Calculated properties

| Formula | Space group | System | Theory | Result | lab value |
|---|---|---|---|---|---|
| tetragonal NaInGeSe4 | I-4, No. 82 | - | r2SCAN+rVV10 | net spin moment 0.0 Bohr magnetons per atom | - |
| tetragonal ordered CdTe0.2S0.8 | I-4, No. 82 | temperature: 600, bands: hse06, carriers: electrons, doping: 19 | AMSET without the carriers' screening of phonons (r2SCAN's bands fitted to HSE06's, with spin-orbit coupling) | AMSET electron drift mobility at T = 600 K 104 cm2/V·s; electron drift mobility along the second-best axis at T = 600 K from AMSET 105 cm2/V·s; ratio of POP to total scattering rate for electrons in the pristine crystal at T = 600 K 95 %; Fröhlich scattering rate for electrons in the pristine material at 600 K 95.7 per ps; electron mobility at n = 10¹⁹ cm⁻³ and 600 K (AMSET) 80 cm2/V·s; electrical conductivity σ calculated with AMSET for 10¹⁹ cm⁻³ electron doping at 600 K 128 S/cm | - |
| monoclinic Mg3CuGa3 | C2/m, No. 12 | - | DFT (r2SCAN) | modulus of rigidity 29 GPa; Young's modulus E 75 GPa | - |
| half-Heusler LiZnAs | - | - | hybrid DFT (HSE06) | calculated minimum direct band gap 1.59 eV | band gap 1.51 eV |
| Cd2ZnSe3 | Cc | - | hybrid DFT (HSE06) | net spin moment 0.0 Bohr magnetons per atom | - |
| cubic Pb4Os6O19 | I23, No. 197 | - | DFT (r2SCAN) | bulk elastic modulus 133 GPa | - |
| alpha-GaPO4 | P3121 | - | r2SCAN+rVV10 | modulus of rigidity 29 GPa; Young's modulus E 72 GPa | - |
| cubic CaAl2O4 | Fd-3m, No. 227 | - | DFT (r2SCAN) | density ρ 3.49 g/cm^3; energy relative to the most stable decomposition products 148 meV/atom; cohesive energy Ec 6.13 eV atom⁻¹ | CaAl2O4 (orthorhombic): density 2.98 g/cm³ (single crystal) |
| cubic ScZr3N4 | Pm-3m, No. 221 | - | DFT (r2SCAN) | bulk resistivity at room temperature 13 μΩ cm | - |
| tetragonal TcCoGe4 | I4/mcm, No. 140 | - | DFT (r2SCAN) | net spin moment 0.0 Bohr magnetons per atom | - |
| MgGa2SiN4 | Pmn21 | bands: hse06, direction: fastest, kelvin: 300, field: 300, length: 50 | ensemble Monte Carlo (on r2SCAN's valleys corrected by HSE06) | electron ⟨v⟩ over the first 50 nm travelled at F = 300 kV/cm 2.64 10⁷ cm/s; Monte Carlo electron mobility along the field 880 cm2/V·s | - |
| monoclinic Cu3VO4 | Cm, No. 8 | non-spin-polarized | r2SCAN+U | enthalpy of formation -1.3 eV atom⁻¹ | - |
| monoclinic ZrSi2O6 | C2/c, No. 15 | - | hybrid DFT (HSE06) | calculated Eg 5.9 eV | - |
| La2TeI2 | R-3m | - | r2SCAN, from the Fermi surface | mean plasma frequency 2.75 eV | - |
| cubic Al4Bi3As | P-43m, No. 215 | temperature: 900, bands: hse06, carriers: electrons, doping: 19 | phonons at Γ and the response to a field (r2SCAN+rVV10) | low-frequency dielectric constant used as input to AMSET 15.0; effective polar optical phonon energy ħω_po 31 meV | - |
| monoclinic AgMgGaSe3 | Cm, No. 8 | - | r2SCAN+rVV10 | low-frequency dielectric constant 9 | - |